HgV4Cl8 in C2/m | r²SCAN+U shifted to the HSE06 gap | 589 nm refractive index for polarization 5° off the c-axis 1.97 | refractive index n for 589 nm light polarised nearly normal to the b–c plane 1.99 | RI at 589 nm (along b) 2.07
Y6BiSe3S2 in C2/m | DFT (r2SCAN) | ρλ product along the least favorable axis 34.3 ×10⁻¹⁶ Ω m²